| Formula | System | Theory | Remark | Percolation barrier for permeation through the glass, measured from the free gas [eV] | Migration barrier from the lowest-energy site to the highest saddle point on the most favorable path through the glass [eV] | ZPE-corrected minus uncorrected permeation barrier [eV] |
|---|---|---|---|---|---|---|
| densified non-crystalline SiO2 | one CO molecule, at the bottleneck of one simulation cell, within a ring of 8 Si and 8 O, centered 1.67 Å from the nearest atom of the unperturbed glass, shortest contact C···O 2.42 Å | r²SCAN+rVV10 | not checked against measurements; the glass is a bond-switching model | 1.62 | 1.83 | 0.06 |